w-AlN, Y-Ge pair (Y$_{\mathrm{Al}}$–Ge$_{\mathrm{Al}}$) by DFT (r2SCAN) → ΔE relative to the closest pair (lowest found, q = +1, d = 4.37 Å) 0.02 eV
m-ZrO$_2$, vacancy-Mg pair (V$_{\mathrm{O}}$–Mg$_{\mathrm{Zr}}$) by DFT (r2SCAN) → ΔE relative to the closest pair (lowest found, q = 0, d = 3.61 Å) 0.90 eV, ΔE relative to the closest pair (lowest found, q = 0, d = 3.75 Å) 1.01 eV, ΔE relative to the closest pair (lowest found, q = 0, d = 3.96 Å) 0.90 eV, ΔE relative to the closest pair (lowest found, q = 0, d = 4.31 Å) 0.92 eV, ΔE relative to the closest pair (lowest found, q = 0, d = 4.57 Å) 0.93 eV, ΔE relative to the closest pair (lowest found, q = 0, d = 4.81 Å) 0.91 eV
wurtzite GaN (space group P63mc), O on N's site next to Sn on Ga's site by DFT (r2SCAN) → ΔE relative to the closest pair (lowest found, q = +2, d = 3.23 Å) -0.25 eV, ΔE relative to the closest pair (lowest found, q = +2, d = 3.73 Å) -0.32 eV, ΔE relative to the closest pair (lowest found, q = +2, d = 3.74 Å) -0.33 eV, ΔE relative to the closest pair (lowest found, q = +2, d = 4.54 Å) -0.38 eV
rhombohedral perovskite LaAlO$_3$, vacancy-N pair (V$_{\mathrm{O}}$–N$_{\mathrm{O}}$) by DFT (r2SCAN) → ΔE relative to the closest pair (lowest found, q = +1, d = 5.37 Å) 0.29 eV
diamond cubic Si (space group Fd$\bar{3}$m), Zn-Sn pair (Zn$_{\mathrm{Si}}$–Sn$_{\mathrm{Si}}$) by DFT (r2SCAN) → ΔE relative to the closest pair (lowest found, q = -2, d = 3.85 Å) 0.01 eV, ΔE relative to the closest pair (lowest found, q = -2, d = 4.52 Å) -0.05 eV, ΔE relative to the closest pair (lowest found, q = -2, d = 5.45 Å) -0.02 eV
4H-SiC, Ge-B pair (Ge$_{\mathrm{Si}}$–B$_{\mathrm{C}}$) by DFT (r2SCAN) → ΔE relative to the closest pair (lowest found, q = -1, d = 3.61 Å) 0.15 eV
beta-Si$_3$N$_4$ (space group P6$_3$/m), C-Al pair (C$_{\mathrm{N}}$–Al$_{\mathrm{Si}}$) by DFT (r2SCAN) → ΔE relative to the closest pair (lowest found, q = -2, d = 3.11 Å) -0.94 eV, ΔE relative to the closest pair (lowest found, q = -2, d = 3.3 Å) -0.91 eV, ΔE relative to the closest pair (lowest found, q = -2, d = 3.38 Å) -0.89 eV, ΔE relative to the closest pair (lowest found, q = -2, d = 3.58 Å) -0.89 eV
zinc-blende GaP (space group F-43m), Cd on Ga's site next to S on P's site by DFT (r2SCAN) → ΔE relative to the closest pair (lowest found, q = 0, d = 4.52 Å) 0.45 eV
beta-Ga$_2$O$_3$, N-F pair (N$_{\mathrm{O}}$–F$_{\mathrm{O}}$) by DFT (r2SCAN) → ΔE relative to the closest pair (lowest found, q = 0, d = 4.01 Å) 0.28 eV, ΔE relative to the closest pair (lowest found, q = 0, d = 4.41 Å) 0.43 eV
wurtzite ZnO, N-Mg pair (N$_{\mathrm{O}}$–Mg$_{\mathrm{Zn}}$) by DFT (r2SCAN) → ΔE relative to the closest pair (lowest found, q = -1, d = 3.23 Å) -0.37 eV, ΔE relative to the closest pair (lowest found, q = -1, d = 3.79 Å) -0.35 eV, ΔE relative to the closest pair (lowest found, q = -1, d = 4.57 Å) -0.35 eV
bixbyite In2O3 (space group Ia-3), Hf on In's site next to a vacancy of O by DFT (r2SCAN) → ΔE relative to the closest pair (lowest found, q = +3, d = 3.83 Å) -0.30 eV, ΔE relative to the closest pair (lowest found, q = +3, d = 4.03 Å) -0.43 eV, ΔE relative to the closest pair (lowest found, q = +3, d = 4.28 Å) -0.48 eV, ΔE relative to the closest pair (lowest found, q = +3, d = 4.3 Å) -0.49 eV, ΔE relative to the closest pair (lowest found, q = +3, d = 4.31 Å) -0.36 eV, ΔE relative to the closest pair (lowest found, q = +3, d = 4.34 Å) -0.35 eV
monoclinic HfO2 (space group P21/c), Al on Hf's site next to Sr on Hf's site by DFT (r2SCAN) → ΔE relative to the closest pair (lowest found, q = -3, d = 4.54 Å) 0.49 eV
BN (space group F$\bar{4}$3m), vacancy-Be pair (V$_{\mathrm{N}}$–Be$_{\mathrm{B}}$) by DFT (r2SCAN) → ΔE relative to the closest pair (lowest found, q = +2, d = 2.99 Å) 0.56 eV
diamond-cubic Ge (space group Fd-3m), Bi on Ge's site next to Ga on Ge's site by DFT (r2SCAN) → ΔE relative to the closest pair (lowest found, q = 0, d = 4.01 Å) 0.18 eV, ΔE relative to the closest pair (lowest found, q = 0, d = 4.71 Å) 0.21 eV, ΔE relative to the closest pair (lowest found, q = 0, d = 5.68 Å) 0.24 eV
zinc-blende InP (space group F$\bar{4}$3m), P-C pair (P$_{\mathrm{In}}$–C$_{\mathrm{P}}$) by DFT (r2SCAN) → ΔE relative to the closest pair (lowest found, q = +1, d = 4.9 Å) 0.38 eV
cubic Sc$_2$O$_3$ (space group Ia$\bar{3}$), Zr-Zr pair (Zr$_{\mathrm{Sc}}$–Zr$_{\mathrm{Sc}}$) by DFT (r2SCAN) → ΔE relative to the closest pair (lowest found, q = +2, d = 4.92 Å) -0.10 eV, ΔE relative to the closest pair (lowest found, q = +2, d = 4.97 Å) -0.11 eV
hexagonal La$_2$O$_3$ (space group P$\bar{3}$m1), Zr-N pair (Zr$_{\mathrm{La}}$–N$_{\mathrm{O}}$) by DFT (r2SCAN) → ΔE relative to the closest pair (lowest found, q = 0, d = 3.68 Å) 0.56 eV, ΔE relative to the closest pair (lowest found, q = 0, d = 4.59 Å) 0.35 eV, ΔE relative to the closest pair (lowest found, q = 0, d = 4.64 Å) 0.33 eV, ΔE relative to the closest pair (lowest found, q = 0, d = 5.39 Å) 0.38 eV
InGaZnO4 (space group P2/m), Al on Ga's site next to Si on Ga's site, an ordered alloy by DFT (r2SCAN) → ΔE relative to the closest pair (lowest found, q = +1, d = 4.51 Å) 0.10 eV, ΔE relative to the closest pair (lowest found, q = +1, d = 4.61 Å) 0.08 eV
molybdenite (MoS$_2$) (space group P6$_3$/mmc), O-Nb pair (O$_{\mathrm{S}}$–Nb$_{\mathrm{Mo}}$) by DFT (r2SCAN) → ΔE relative to the closest pair (lowest found, q = -1, d = 3.98 Å) 0.21 eV, ΔE relative to the closest pair (lowest found, q = -1, d = 4.61 Å) 0.24 eV, ΔE relative to the closest pair (lowest found, q = -1, d = 5.08 Å) 0.19 eV
sapphire (Al$_2$O$_3$), La-F pair (La$_{\mathrm{Al}}$–F$_{\mathrm{O}}$) by DFT (r2SCAN) → ΔE relative to the closest pair (lowest found, q = +1, d = 3.22 Å) 0.45 eV, ΔE relative to the closest pair (lowest found, q = +1, d = 3.43 Å) 0.54 eV, ΔE relative to the closest pair (lowest found, q = +1, d = 3.56 Å) 0.40 eV, ΔE relative to the closest pair (lowest found, q = +1, d = 3.86 Å) 0.23 eV, ΔE relative to the closest pair (lowest found, q = +1, d = 4.16 Å) 0.01 eV, ΔE relative to the closest pair (lowest found, q = +1, d = 4.33 Å) 0.34 eV
ZB GaAs, Ga-B pair (Ga$_{\mathrm{As}}$–B$_{\mathrm{Ga}}$) by DFT (r2SCAN) (remark: B_Ga–Ga_As(-2) can rearrange into a lower defect; B_Ga–Ga_As can rearrange into a lower defect) → ΔE relative to the closest pair (lowest found, q = -2, d = 4.7 Å) 0.39 eV
HfSiO4 (space group I41/amd), P on Si's site next to a vacancy of Hf by DFT (r2SCAN) (remark: P_Si–v_Hf can rearrange into a lower defect) → ΔE relative to the closest pair (lowest found, q = -3, d = 4.65 Å) 0.80 eV
cubic Y$_2$O$_3$ (space group Ia$\bar{3}$), F-Ca pair (F$_{\mathrm{O}}$–Ca$_{\mathrm{Y}}$) by DFT (r2SCAN) → ΔE relative to the closest pair (lowest found, q = 0, d = 4.19 Å) 0.29 eV, ΔE relative to the closest pair (lowest found, q = 0, d = 4.33 Å) 0.25 eV, ΔE relative to the closest pair (lowest found, q = 0, d = 4.72 Å) 0.25 eV
zinc-blende SiGe (space group F$\bar{4}$3m), Sb-P pair (Sb$_{\mathrm{Si}}$–P$_{\mathrm{Ge}}$), chemically ordered alloy by DFT (r2SCAN) (remark: P_Ge–Sb_Si(+2) can rearrange into a lower defect) → ΔE relative to the closest pair (lowest found, q = +2, d = 4.6 Å) -0.26 eV